First-principles data

Calculations on tantalum niobium carbide (TaNb2C3) (P-62c) with TM yield a formation energy from the elements of -0.17 eV per atom. With HSE, we obtain for Mg2Cd2SeS3 (Imm2) a formation energy from the elements of -1.07 eV per atom. Calculations on barium cadmium germanide (BaCd2Ge2) (I4/mmm) with GGA-PBEsol yield a formation energy from the elements of -0.40 eV per atom. Calculations on hafnium molybdenum germanide (HfMoGe2) (R-3m) with HSE yield a formation energy from the elements of -0.06 eV per atom. With HSE, we obtain for rubidium tantalum fluoride (RbTaF3) (Pm-3m) (remark: doubtful: the cells may be in different spin or electronic states, so their differences needn't come from the stated change) a formation energy from the elements of -1.76 eV per atom. With r²SCAN, we obtain for Be4Te3O (P-43m) a formation energy from the elements of -0.66 eV per atom. With PET-MAD-S 1.6 (machine-learned potential), we obtain for InGa3As2Bi2 (Amm2) a formation energy from the elements of -0.16 eV per atom. Calculations on In4GaAs3Sb2 (R3m) with PET-OMAD-S (machine-learned potential) yield a formation energy from the elements of -0.12 eV per atom.